loss of NH3 from GaCl2(NH3) to give GaCl2 in the gas phase
functional: CCSD(T)//ωB97X-D3(BJ)
remark: not checked against measurements
0 K bond dissociation energy: 0.94 eV

hafnium zirconium oxide (HfZrO4) (space group Pc, no. 7), H–C complex (H_{i}–C_{O}), polar orthorhombic phase, Hf and Zr in alternate (001) planes, charge +1, at a 3-fold site of O, C1 symmetry, local vibrational mode: the highest of 4, mainly a stretch of C-H
functional: HSE06 at r²SCAN's lattice
remark: the structure may be metastable in r2SCAN
vibrational frequency in the harmonic approximation: 3080 cm⁻¹

amorphous Ga-Zn oxide (Ga:Zn = 1:2), O atom (neighbours Zn at 1.94 Å (which has 4 O), Zn at 2.03 Å (4 O), Ga at 2.08 Å (5 O), Zn at 2.17 Å (4 O); 3.08 Å from the defect) at an O vacancy holding one H (charge +1; as H on metal; the missing O was bonded to 2 Ga and 2 Zn; nearest metals Ga at 1.7 Å, Zn at 2.5 Å, Zn at 2.7 Å, Zn at 3.4 Å and Ga at 3.6 Å)
functional: HSE06 on r²SCAN geometries
remark: such values missed their lab check; a learned potential made the glass; includes a lasting rearrangement of the glass
¹⁷O quadrupolar coupling constant C_Q: -1.67 MHz
asymmetry parameter of the nuclear quadrupole interaction: 0.07

aqueous conversion of [WO3(H2SiO4)]²⁻ (distorted trigonal bipyramidal, singlet, ligand bound by 2 O, protonated at O ×2) to [WO3(H3SiO4)(OH)]²⁻ (trigonal bipyramidal, singlet, ligand bound by 1 O, protonated at O ×3), balanced by liquid water; ligand, in any protonation state: silicate
functional: PBE0-D3(BJ)/SMD//B3LYP-D4 with no outer waters
remark: not checked against measurements
ΔG° at 25 °C: 5.8 kJ/mol

zirconium silicide (ZrSi) (space group Cmcm, no. 63), random distribution of Si on the Zr sublattice, c = 6.2/100 per lattice site, or 12% relative to Zr sites only
functional: GGA-PBEsol
remark: many defects may have changed form on relaxing; not fully relaxed
g(EF), electronic density of states per atom at the Fermi level: 0.38 states/(eV atom)

amorphous SiO2 with 4.1×10¹⁴ OH/cm², reaction [C2H3O2]* + MoCl5 → Cl* + [C2H3O2]MoCl4 at a full inhibitor layer of acetic acid (bound by AcOH + OH* → C2H3O2* + H2O; 3.4 per nm²), less one molecule per cell,, A = 1.45 nm² per cell
functional: HSE06-D3(BJ)//r²SCAN+rVV10
remark: not checked against measurements; an unconfirmed saddle; one patch of a glass that a learned potential made; the slab has a lower form
apparent activation energy relative to the separated reactants: 0.69 eV
reaction barrier from the adsorbed state: 1.79 eV

amorphous In-Ga-Zn-O (In:Ga:Zn = 1:1:4), O atom (neighbours Ga at 1.89 Å (which has 4 O), Zn at 1.91 Å (4 O), In at 2.13 Å (5 O); 2.3 Å from the defect) at an O vacancy (charge +2; the missing O was bonded to 1 In, 1 Ga and 1 Zn; nearest metals In at 2.3 Å, Zn at 2.5 Å, Ga at 2.7 Å, In at 3.4 Å and In at 3.5 Å), 1 eV smearing, energy calibration from the experimental ZnO peak position
functional: LAK with a full core hole on r²SCAN geometries
remark: such values missed their lab check; a learned potential made the glass
O K-edge absorption threshold (taken at a cross-section of 0.25 Mb): 531.53 eV
intensity-weighted mean energy of the O K-edge absorption (528–548 eV): 538.55 eV
location of the 1st of 3 maxima in the O K-edge absorption cross-section: 534.2 eV
O K-edge XAS peak position (peak 2 of 3): 536.7 eV
energy of the 3rd of 3 peaks in the O K-edge XAS spectrum: 544.5 eV

Ca dopant on the Ba sublattice at the (100)-plane 180° domain wall in tetragonal BaTiO3, a and b fixed to the SrTiO3 lattice, q = 0, defect site (0, 0, 0) in the paraelectric reference cell, 65 Å² of wall per defect, wall kept planar as it moves
functional: PBEsol on r²SCAN+rVV10 geometries
remark: not checked against measurements; the defect partly reverses its neighbours
ΔE‡ of the domain-wall step through the defect, easier direction: 0.242 eV
activation energy for the domain wall to step through the defect (harder direction): 0.425 eV
overall activation energy for the domain wall to cross the defect, easier direction: 0.425 eV
ΔE_barrier for the DW to pass the defect, overall, harder direction: 0.426 eV

amorphous-phase Ga2O3, O atom (neighbours Ga at 1.84 Å (which has 4 O), Ga at 1.90 Å (5 O), Ga at 1.91 Å (3 O); 3.06 Å from the defect) at an O vacancy (charge 0; the missing O was bonded to 3 Ga; nearest metals Ga at 1.5 Å, Ga at 1.7 Å, Ga at 2.2 Å, Ga at 3.3 Å and Ga at 3.5 Å)
functional: LAK with a full core hole on r²SCAN geometries
remark: such values missed their lab check; a learned potential made the glass
O K-edge XAS onset shift vs. the same atom in the defect-free structure: -0.53 eV
O K-edge XAS centroid shift vs. the same atom in the defect-free structure: 0.10 eV

the reaction MoOF2* → MoF2* + O* on Mo(321)
functional: rev-vdW-DF2
remark: this method puts whole depositions too far uphill
reaction energy with each species adsorbed separately: -0.18 eV

Si0.5Ge0.5(100)-(2×1):H surface (one H per dimer atom), reaction Si-H* + SiMe3(NMe2) → Si-SiMe3* + HNMe2 (ligand exchange on a hydrogen-ended surface), A = 1.22 nm² per surface cell
functional: HSE06-D3(BJ)//r²SCAN+rVV10
remark: not checked against measurements; one random arrangement of the alloy
adsorption energy before reaction (negative if bound): -0.57 eV
energy of reaction between isolated reactants and isolated products: -0.18 eV
E_rxn with the gaseous product still adsorbed, relative to the separated reactants: -0.53 eV
product desorption energy: 0.35 eV

gaseous SiHClBrI, name: bromochloroiodosilane
functional: ωB97M-V without VV10//ωB97X-D3(BJ)
remark: not checked against measurements
mean electronic polarisability at zero frequency: 14.1 Å3

wurtzite Zn0.67Mg0.33O with Sc on 4.17% of the cation sites and compensating vacancies on 2.08% of the cation sites, stress-free, one quasi-random Zn29Mg16Sc2O48 cell
functional: r²SCAN+rVV10
mean Born effective charge of Zn, ⊥ c: 2.01 e
mean Born effective charge of zinc parallel to the c axis: 2.05 e
mean Born effective charge of Mg, ⊥ c: 1.89 e
mean Born effective charge of magnesium parallel to the c axis: 1.98 e
mean Born effective charge of Sc, ⊥ c: 3.13 e
mean Born effective charge of scandium parallel to the c axis: 3.50 e

adsorption layer of NO on the (210) facet of TiSi (silicon termination, cell edges b < c < a), in-plane cell area 0.97 nm²
functional: rev-vdW-DF2
remark: not checked against measurements; the surface itself rearranges; a forced packing, past saturation
mean adsorption energy per adsorbate at 13.3 per nm² (negative values mean binding): -1.82 eV

N on S's site in free-standing monolayer 2H-MoS2
functional: r²SCAN+rVV10 with spin–orbit coupling
remark: such values missed their lab check
(1+/0) defect level above the top of the valence band: -0.13 eV
(1+/0) defect level below the bottom of the conduction band: 1.86 eV
(+1/0) charge transition level relative to the vacuum level: -6.26 eV
(0/1-) defect level above the top of the valence band: 0.89 eV
(0/1-) defect level below the bottom of the conduction band: 0.84 eV
(0/-1) charge transition level relative to the vacuum level: -5.23 eV

gaseous GeH2F, name: fluorogermyl radical
functional: ωB97X-D3(BJ)
center–ligand internuclear distance R(Ge–H): 1.546 angstrom
Ge–F distance: 1.749 angstrom
∠F–Ge–H: 105 deg
angle H-Ge-H: 113 deg

Nb5Ga3 intermetallic (space group I4/mcm, no. 140), after r2SCAN structural relaxation
functional: HSE06 hybrid DFT
areal ballistic conductance for transport normal to the (001) plane: 0.428 ×10¹⁵ S/m²
areal ballistic conductance for transport normal to the (100) plane: 0.243 ×10¹⁵ S/m²
areal ballistic conductance for transport normal to the (110) plane: 0.246 ×10¹⁵ S/m²
areal ballistic conductance for transport normal to the (101) plane: 0.414 ×10¹⁵ S/m²
areal ballistic conductance for transport normal to the (111) plane: 0.400 ×10¹⁵ S/m²

product complex of the gas-phase ligand exchange Ir(EtCp)(chd) + Al(CH3)3 → Ir(CH3)(chd) + Al(EtCp)(CH3)2, singlet; chd: 1,3-cyclohexadiene
functional: PBE0-D3(BJ)//ωB97X-D3(BJ)
remark: not checked against measurements
enthalpy at 298 K with respect to the infinitely separated reactants: 19.5 kJ/mol

HF2⁻ attack on a Hf(OH)3-OHf(OH)3 cluster representing HfO2 with Hf–O bond rupture in aqueous medium, with 2 extra explicit water molecules and 1 M etchant, route where the new group first attaches to the metal
functional: r²SCAN-D4/SMD//B3LYP-D4
remark: this method missed its lab check; includes the metal's uptake of water; the metal may hold too few waters; forms with a further bridge, which can be much lower, were left out
ΔG of the reactant complex vs. separated reactants (25 °C): -41.7 kJ/mol
G(TS1) − G(separated reactants) for Hf–F formation at 25 °C: -26.3 kJ/mol
relative free energy ΔG of IM1 at 25 °C (bond still intact, new ligand other than water at the metal centre, separated reactants taken as zero): -102.7 kJ/mol
relative Gibbs energy of TS2 (hydrogen transfer, 25 °C, separated reactants as zero): -87.0 kJ/mol
ΔG of the second intermediate vs. separated reactants (bond intact, new ligand other than H2O on the metal, 25 °C): -105.6 kJ/mol
relative Gibbs energy of the third transition state (Hf-F bond formation, 25 °C, separated reactants = 0): -88.1 kJ/mol

benzene adsorbed on bare cubic TaN(100), distorted, molecularly adsorbed at 0.65 per nm²
functional: r²SCAN+rVV10
remark: this method missed its lab check; the thin slab distorts; the surface is metastable, as it has a lower form
ΔE_ads (negative means binding): -1.95 eV

bond scission of adsorbed SiCl3 that gives SiCl2* and Cl* on ruthenium (0001)
functional: rev-vdW-DF2
d(Si–Cl) at the transition state for the bond being cleaved: 2.55 angstrom
absolute value of the transition-state imaginary frequency, frozen slab: 112 cm⁻¹
net Bader charge on the adsorbate in the activated complex: -0.20 e
change in forward activation energy on including zero-point energy: -0.02 eV

1,3-dimethylimidazol-2-ylidene adsorbed on Co(0001), with a full layer of H in fcc hollows, molecularly adsorbed at 1.19 per nm²
functional: r²SCAN+rVV10
remark: not checked against measurements; at best metastable, as a reacted form is lower in r2SCAN+rVV10; a bond of the surface opens
ΔE_ads (negative means binding): -0.99 eV

wurtzite GaN (space group P63mc), B on Ga's site next to F on N's site, charge +2, Cs symmetry, atom: the defect's F, with 3 Ga as neighbours
functional: r2SCAN meta-GGA
highest single-atom vibrational wavenumber with all other atoms frozen: 295 cm⁻¹
single-atom vibrational frequency along the axis of intermediate stiffness with all other atoms frozen: 281 cm⁻¹
ν̃_E (softest axis, all other atoms fixed): 235 cm⁻¹

near-interface oxygen vacancy in a-Al2O3/a-InGaZnO4, 0.6 Å from interface 1 in a-Al2O3, coordinated by 3 Al
functional: TASK
remark: one site in one model; one charge is only metastable; not converged with the cell's size; a lower structure may be missing; the same calculation in HSE06 missed its lab check
Fermi level above the amorphous InGaZnO4 VBM at which charge states +2 and 0 have equal formation energy: 3.71 eV